DFT results

HfScZnAl3 (space group #160) was studied in HSE (remark: doubtful: it includes the strain energy of another functional's geometry), where its mixing enthalpy with respect to R-3m Sc2ZnAl3 and R-3m Hf2ZnAl3 equals 24.19 meV atom⁻¹.